CuVO3 [Pna21] | r2SCAN+U | density 5.43 g/cm³
Cu$_{3}$P (copper(I) phosphide) [No. 220], (310)-oriented surface | r2SCAN meta-GGA | surface energy 1.14 J/m2
FePd [P2/m] | r2SCAN meta-GGA | volume 13.8 Å³/atom
Ta$_{35}$MoN$_{18}$ [No. 8], (201)-oriented surface | r2SCAN meta-GGA | surface energy 2.94 J/m2